Formula & Space group & System & Functional & Remark & Result \\
\hline
pristine Ru(0001) & - & reaction Ru(EtCp)2 → C14H17Ru* + H* (by C-H scission; Ru(EtCp)2 = bis(ethylcyclopentadienyl)ruthenium) at a full inhibitor layer of pentanenitrile (bound by BuCN → C5H8N* + ½ H2; 2.5 per nm²), 1.57 nm² surface unit cell & r2SCAN+rVV10 & an unconfirmed saddle & q$_{Bader}$ of the reacting Ru atom at the transition state 0.11 e; q$_{Bader}$ of the reacting C atom at the transition state -0.24 e; q$_{Bader}$ of the reacting H atom at the transition state -0.01 e \\
bare a-InGaZnO$_{4}$ surface & - & O atom (bonded to C and Si, and to Zn of the surface) of intact adsorbed Si(OEt)4, coverage = 0.86/nm2 & r2SCAN+rVV10 & one small patch, and a learned potential made the glass; at best metastable, as a reacted form is lower & interatomic distance between bonded O and C atoms 1.46 Å; interatomic distance between bonded O and Si atoms 1.75 Å; adsorbate–substrate bond distance d(O–Zn) 2.04 Å; Δz above the uppermost heavy atom of the adsorbate-free surface 0.3 Å \\
titanium(IV) carbide (TiC) & Fm$\bar{3}$m & randomly placed Ti vacancies, defect-to-lattice-site ratio 5.8:100, corresponding to 12% of the titanium positions & PBEsol & many defects may have changed form on relaxing; some light atoms bonded to each other & typical d$_{NN}$(Ti–Ti) 2.99 Å; typical interatomic distance from titanium to the closest carbon atom 2.11 Å; typical d$_{NN}$(C–C) 2.97 Å \\
B$_{6}$Rh$_{8}$Sr$_{3}$ & Fmmm & crystal structure from r²SCAN, cell edges a, b, c in order of increasing length & PBEsol + Boltzmann transport with a constant mean free path & the same calculation in r2SCAN missed its lab check & apparent carrier concentration from the magnitude of the mean Hall coefficient at 295 K 1.58 ×10²² cm⁻³; 295 K Hall mobility per nm of MFP 1.84 cm²/Vs \\
gaseous Ti(SH)3 & - & name: tris(sulfanyl)titanium & binary-encounter-Bethe (BEB) theory on Hartree-Fock orbitals with an ωB97M-V threshold & not checked against measurements; its ionization threshold is unsure; Hartree-Fock's electronic state may differ from DFT's & peak electron-impact TICS 15.5 Å²; electron energy at the peak of the ionisation cross section 62 eV \\
methyl-functionalized amorphous SiO$_{2}$ (model of SiOCH) with 2.8 Si-CH$_{3}$/nm² and 1.4 OH/nm² & - & methoxo(methyl)bis(methylcyclopentadienyl)hafnium adsorbed, 1.45 nm² surface unit cell & transition-state theory on r2SCAN+rVV10 & not checked against measurements; one patch of a glass that a learned potential made; the slab may have a lower form & Arrhenius desorption activation energy of the intact molecule at 250 °C 0.97 eV; lg(A/s⁻¹) for desorption of the undissociated molecule, T = 250 °C 20.4; log10 of the rate constant for non-dissociative desorption in s⁻¹ at 150 °C 8.8; log10 of the rate constant for non-dissociative desorption in s⁻¹ at 250 °C 11.0; log10 of the rate constant for non-dissociative desorption in s⁻¹ at 350 °C 12.5 \\
gas-phase dissociative electron attachment e⁻ + InH2Me → InHMe⁻ + H & - & - & B2GP-PLYP-D3(BJ)//ωB97X-D3(BJ) & not checked against measurements & 0 K thermochemical threshold energy 1.69 eV \\
the reaction HN(CH3)2* → CH3NHCH2* + H* on Ni-terminated δ-Ni2Si(100) (axes b < a < c) & - & - & r2SCAN+rVV10//rev-vdW-DF2 & not checked against measurements & Δ$_{r}$E for separately adsorbed species 0.50 eV \\